First-principles data

Within OFR2, HfZr2Fe6Al3 (space group Immm, no. 71) (remark: doubtful: it includes the strain energy of another functional's geometry) is found to have a mixing energy relative to HfFe2Al and ZrFe2Al in the Fm-3m structure of 0.093 meV/atom.
Within TASK, IrPS3Se (space group C2/m) is found to have a directional harmonic mean hole mass ⟨1/mh*⟩⁻¹ of 1.079 mₑ.
Sc6Ir5Pt(0 1 0) surface (space group Cmmm, no. 65) (6.6 Å thick film) was studied in mBEEF, where its DOS within ~0.2 eV of EF equals 0.540 states/eV per atom.
Within HISS, SrPdAs(11-20) surface (space group P6_3/mmc, no. 194) (6.4 Å thick film) (remark: doubtful: it includes the strain energy of another functional's geometry) is found to have a γ_surf of 1.0 J/m^2.
The neutral Cl vacancy (VCl) (1-fold site) in a sheet of AgAuCl4 (36-atom cell, chemical potentials of the pure elements) was studied in PBEsol (remark: doubtful: a label or description may not fit the structure that was computed), where its ΔEf equals 1.6 eV.
Within mBEEF, Ta2NbSe6H3 (space group Cm, no. 8) (remark: doubtful: it includes the strain energy of another functional's geometry) is found to have a mixing energy relative to TaSe2H and NbSe2H in the R3m structure of -0.707 meV/atom.
Within PBEsol, a (001) surface slab of FeNi2 (~9 Å thick, outermost Fe replaced by Mn) is found to have a magnetic moment of 1.5 Bohr magnetons per atom.
Within HSE06, a (10-10) film of MgZrAl (about 14 Å thick (on the ordered crystal's own axes), with Si for the outermost Al) (remark: doubtful: the average over energy may be far from the value at the Fermi level itself, and can even change the other way) is found to have a DOS within ~0.2 eV of EF of 0.436 states/eV per atom.
Within HSE06, Sc7MoN8 (space group Fmmm) (close pair) (remark: doubtful: it includes the strain energy of another functional's geometry) is found to have a pairwise interaction energy ΔE_int (positive = repulsive) of -1.467 eV.
A neutral Sc antisite on the Co site (ScCo) in Sc3CoAu2 (space group P4/mmm, no. 123) (24-atom cell, chemical potentials of the pure elements) was studied in r2SCAN (remark: doubtful), where its ΔEf equals 1.8 eV.
Within PBEsol, the (001) surface of TaNb2 (space group I4/mmm) (9.8 Å film) is found to have a γ_surf of 2.6 J/m^2.
Within r2SCAN, the (0001) surface of YLuO3 (space group R-3) (19.8 Å film) is found to have a calculated minimum vertical band gap of 2.763 eV.
A neutral Sc antisite on the Mo site (ScMo) in ScMo2Fe9 (space group R-3m, no. 166) (supercell of 36 atoms) was studied in r2SCAN (remark: doubtful), where its DOS within ~0.4 eV of EF equals 0.754 states/eV per atom, its near-EF spin polarization equals 2.23 % and its maximum site-projected spin moment equals 2.451 Bohr magnetons.
Si substituting for Al (next to 1 As, 1 Ga and 2 P) in Ga5Al3P5As3 (space group P1) (1 in 6) was studied in r²SCAN+SOC (remark: doubtful: it includes the strain energy of another functional's geometry), where its substitution energy equals 1.4 eV.
LaRu2Si2N(1 0 0) surface (space group I4/mmm, no. 139) (6.1 Å thick film) was studied in HSE06, where its workfunction equals 4.3 eV.
Within HSE06, Mn (space group P6_3/mmc, no. 194) is found to have a DOS within ~0.4 eV of EF of 0.740 states/eV per atom.